Computed values

normal spinel MgAl2O4, silver interstitial defect (Ag_i) by r²SCAN => Ag–O nearest-neighbour bond length for charge +4 2.02 Å, Ag–O nearest-neighbour bond length for charge +3 2.08 Å, Ag–O nearest-neighbour bond length for charge +1 2.00 Å, Ag–O nearest-neighbour bond length for charge -1 2.17 Å
PbZrO3 (Pbam, no. 55), silver incorporated on the zirconium sublattice (Ag_Zr) by r²SCAN => Ag–O nearest-neighbour bond length for charge -3 2.20 Å, off-center distance of the Ag dopant, charge state -3 0.64 Å
HfZrO4 (P21), Ag on Hf's site, an ordered alloy by DD-RSH-CAM => Ag–O nearest-neighbour bond length for charge +1 1.98 Å, off-center distance of the Ag dopant, charge state +1 0.23 Å, Ag–O nearest-neighbour bond length for charge 0 1.98 Å, off-center distance of the Ag dopant, charge state 0 0.24 Å, Ag–O nearest-neighbour bond length for charge -1 2.10 Å, off-center distance of the Ag dopant, charge state -1 0.23 Å
HfSiO4 (I41/amd), interstitial Ag by DD-RSH-CAM (remark: this charge state isn't settled) => Ag–O nearest-neighbour bond length for charge -3 2.14 Å, Ag–O nearest-neighbour bond length for charge -4 2.11 Å, Ag–Si nearest-neighbour bond length for charge -5 2.33 Å
bromellite (BeO), silver substituting for beryllium by HSE06 => Ag–O nearest-neighbour bond length for charge +2 1.95 Å, off-center distance of the Ag dopant, charge state +2 0.26 Å, Ag–O nearest-neighbour bond length for charge +1 1.94 Å, off-center distance of the Ag dopant, charge state +1 0.21 Å, Ag–O nearest-neighbour bond length for charge 0 2.00 Å, off-center distance of the Ag dopant, charge state 0 0.09 Å
alpha-TeO2 (P41212), Ag on Te's site by HSE06 => Ag–O nearest-neighbour bond length for charge +1 2.19 Å, off-center distance of the Ag dopant, charge state +1 0.37 Å, Ag–O nearest-neighbour bond length for charge -2 2.11 Å, off-center distance of the Ag dopant, charge state -2 0.37 Å, Ag–O nearest-neighbour bond length for charge -3 2.34 Å, off-center distance of the Ag dopant, charge state -3 0.48 Å